Computed values

With mBEEF, we obtain for tetragonal Mg2Cd2Hg4Te7Se in I4mm, no. 107 (remark: doubtful: it includes the strain energy of another functional's geometry) a formation energy of -0.3 eV/atom.

Calculations on the (010) surface of Pb3SnS4 in C2/m (4.1 Å film) with HSE06 (remark: doubtful: it includes the strain energy of another functional's geometry) yield a surface energy of 0.1 J/m2.

Calculations on monoclinic CdZn2S3 in Cc, no. 9 with r2SCAN yield a formation energy of -0.9 eV/atom.

With r2SCAN, we obtain for triclinic Mg13Ag2 in P-1, no. 2 a density of states within about 0.4 eV of the Fermi level of 0.320 states/eV per atom.

With BEEF-vdW, we obtain for Te substituting for Se (site 2 of 7) in V2Pt2SSe7 in Pm (1 in 14) (remark: doubtful: it includes the strain energy of another functional's geometry) a substitution energy of 0.4 eV.

Calculations on a neutral vacant O site (2-fold site) in glaserite-type K3ScV2O8 (simulation box of 42 atoms) with HSE06 (remark: doubtful: a hybrid seldom loses a moment, so this one has probably kept a false state from its start) yield a calculated widest gap near the Fermi level of 2.987 eV, a calculated gap between filled and empty levels of 1.857 eV, a net spin moment of the cell of 0.000 μB and a largest spin moment on one atom of 0.000 μB.

Calculations on a neutral vacant Al site (next to 6 Al, 2 La and 4 Sc) in trigonal LaSc3Al8 in P3m1, no. 156 (36 atoms per supercell, pure elements as reference) with PET-OMAD-S (machine-learned potential) yield a formation energy of 1.5 eV.

With PBEsol, we obtain for a neutral vacant Ni site in tetragonal Hf4NiAl in P4/mcc, no. 124 (simulation box of 24 atoms) a density of states within about 0.4 eV of the Fermi level of 1.172 states/eV per atom.

Calculations on tetragonal Ni2AuIn(100) in I-4m2, no. 119 (film 3.8 angstroms in thickness) with r2SCAN yield a mean distance to the nearest neighbour of 2.510 Å, a distance between the film's outermost nuclei of 3.303 Å and a shortest distance between two atoms of 2.357 Å.

Calculations on hexagonal Co2PdNi in P-6m2, no. 187 with SCAN+rVV10 yield a density of states within about 0.4 eV of the Fermi level of 1.002 states/eV per atom, a spin polarisation near the Fermi level of -69.12 % and a largest spin moment on one atom of 2.023 μB.

Calculations on a neutral vacant N site (next to 4 Hf and 2 Ti) in orthorhombic Hf3TiN2 in Amm2, no. 38 (24 atoms per supercell, pure elements as reference) with r2SCAN yield a formation energy of 4.3 eV.

Calculations on PdGeS2Te in C2/m with vdW-DF-cx yield a hole mass (harmonic mean over directions) of 0.569 m_e.

Calculations on Bi substituting for Cd in Rb2MgCdF6 in P4/mmm (1 in 4) with PBEsol yield a substitution energy of 2.5 eV.

With HSE06, we obtain for Ir5Co4 in I4/mmm (remark: not the ground state) a largest spin moment on one atom of 2.156 μB.

With PBEsol, we obtain for tetragonal Ti4WCo3 in P4/mmm, no. 123 a density of states within about 0.4 eV of the Fermi level of 1.021 states/eV per atom.

Calculations on tetragonal CuIn4 in P4/nbm, no. 125 with r2SCAN (remark: doubtful) yield a bulk modulus of 52 GPa.

Calculations on orthorhombic Nb2CuSi2(100) in Immm, no. 71 (film 12.8 angstroms in thickness) with r2SCAN yield a surface energy of 2.5 J/m2.

Calculations on cubic HfPdZn2 in F-43m, no. 216 with r2SCAN yield a lattice constant a of 6.315 Å, a density of 10.96 g/cm³, a mean distance to the nearest neighbour of 2.735 Å and a shortest distance between two atoms of 2.735 Å.

Calculations on Al-site Ga in rhombohedral LaPtNiAl in R3m, no. 160 (1 out of 8) with PBEsol yield a substitution energy of 0.2 eV.

With evGW0@r2SCAN, we obtain for MgSiO3 post-perovskite in Cmcm, no. 63 a calculated widest gap near the Fermi level of 8.158 eV and a calculated gap between filled and empty levels of 8.158 eV. As measured, MgSiO3 (enstatite, Pbca) has a band gap of 8.8 eV (300 K, normal-incidence specular reflectance).

With r2SCAN, we obtain for Co-site Mn (next to 6 Co, 2 Ni and 4 Pd) in orthorhombic Co3PdNi4 in Pmm2, no. 25 (1 out of 12) a density of states within about 0.4 eV of the Fermi level of 0.942 states/eV per atom, a spin polarisation near the Fermi level of -70.65 %, a net spin moment of the cell of 37.65 μB and a largest spin moment on one atom of 3.742 μB.

Calculations on monoclinic RhBi2(010) (film 13.6 angstroms in thickness) with HSE06 yield a calculated band gap of 0.0 eV. When bulk RhBi2 (phase not stated) is measured, the band gap is 0 eV (a metal, no gap).

With PBEsol, we obtain for monoclinic CuNiV2O7 in Cc, no. 9 a volume of 13 Å³/atom.

Calculations on Si-site C in wurtzite-stannite Cu2ZnSiSe4 (1 out of 4) with r2SCAN yield a substitution energy of 4.1 eV.

Calculations on tetragonal UPS(100) in P4/nmm, no. 129 (film 11.1 angstroms in thickness) with PBEsol yield a surface energy of 1.4 J/m2.

With rev-vdW-DF2, we obtain for a neutral Te vacancy (site 1 of 5) in Zr2Pd3Te10 in P-1 (30-atom cell) (remark: doubtful: the average over energy may be far from the value at the Fermi level itself, and can even change the other way) a density of states within about 0.4 eV of the Fermi level of 0.486 states/eV per atom.

With r2SCAN, we obtain for orthorhombic RbBeF3(001) in P212121, no. 19 (film 12.5 angstroms in thickness) an electron affinity of 0.3 eV.

With HSE06, we obtain for a neutral Sn-on-Si antisite defect (next to 3 Si and 1 Sn) in monoclinic Si5C2Sn3 in Cm, no. 8 (30 atoms per supercell, pure elements as reference) (remark: doubtful: it includes the strain energy of another functional's geometry) a formation energy of 0.4 eV.

Calculations on HfTiMoNi in P4mm with PBEsol yield a volume of 15 Å³/atom.

With r2SCAN+SOC, we obtain for cubic CaTiIrGa in F-43m, no. 216 a calculated band gap of 0.8 eV.

Calculations on Ti substituting for Ca in cubic antiperovskite Ca3GeO in Pm-3m (1 in 24) with r2SCAN+D3(BJ)-ATM (remark: doubtful) yield a substitution energy of 2.0 eV.

With PBEsol, we obtain for monoclinic CuAgCdGeS2Se2 in C2, no. 5 an energy of mixing from Cu2CdGeS2Se2 and Ag2CdGeS2Se2 in the Fmm2 structure of -0.137 meV/atom.